DFT results

According to PBE0@PBE, the (11-20) surface of SrCaSTe [R3m] (8.8 Å film) has an electron affinity χ of 1.8 eV.
According to LDA, a freestanding sheet of monoclinic S3 Se1 W2 [#10] (2 layers) has an electron affinity χ of 4.4 eV.
At the GGA-PBEsol level, the (010) surface of MgZn3O4 [Amm2] (7.8 Å film) (remark: doubtful: the cell's symmetry or starting geometry may have kept it from a lower structure) shows an electron affinity χ of 5.9 eV.
According to GGA-PBE, the tetragonal Al1 B2 N3 (100) surface [#119] (8.2 Å film) has an electron affinity χ of 3.9 eV.
According to BLYP, a freestanding sheet of romarchite (stannous oxide) (1 layer) has an electron affinity χ of 2.1 eV. In experiments on SnO (P4/nmm), the electron affinity is 3.8 eV (printed film about 4 nm thick, UPS).
According to GGA-PBE, the monoclinic Co1 Li2 O4 Ti1 (010) surface [#12] (5.9 Å film) has an electron affinity χ of 4.4 eV.
At the r²SCAN level, a freestanding sheet of Pt2 Se4 Te4 Ti1 Zr1 (remark: doubtful) shows an electron affinity χ of 4.6 eV.
At the PBE+D3(BJ) level, a sheet of HfPtSSe3 [Cm] (4 layers) (remark: doubtful) shows an electron affinity χ of 4.8 eV.
At the LDA level, a freestanding sheet of hexagonal Mo1 Se1 Te1 [#186] (1 layer) (remark: doubtful) shows an electron affinity χ of 3.6 eV.
At the GGA-PBE level, the thortveitite-type cadmium pyrovanadate (110) surface (5.4 Å film) shows an electron affinity χ of 4.7 eV.
At the HSE06@PBE level, the trigonal As6 Ga5 In1 (10-10) surface [#157] (18.2 Å film) shows an electron affinity χ of 3.8 eV.
At the LDA level, the trigonal Al1 Ga1 In1 P3 (11-20) surface [#156] (7.9 Å film) shows an electron affinity χ of 4.4 eV.
According to HSE06@PBE, the monoclinic Ga5 In1 P6 (010) surface [#8] (17.5 Å film) has an electron affinity χ of 4.1 eV.
At the RPBE level, the tetragonal Al1 Ga4 P5 (100) surface [#119] (5.8 Å film) shows an electron affinity χ of 4.7 eV.
According to GGA-PBEsol, the (11-20) surface of CdZnSeTe [P3m1] (6.4 Å film) has an electron affinity χ of 3.8 eV.
According to PBE+D3(BJ), a freestanding sheet of 2H-WSSe [#186] (1 layer) (remark: doubtful) has an electron affinity χ of 3.9 eV.